First-principles data

* Ba2GeSe4 in #11: HSE06 hybrid DFT computed least direct gap 2.35 eV, computed band gap with spin-orbit coupling 2.29 eV
* Y3ScS6 in #148: HSE06 hybrid DFT computed least direct gap 3.55 eV, computed band gap with spin-orbit coupling 3.47 eV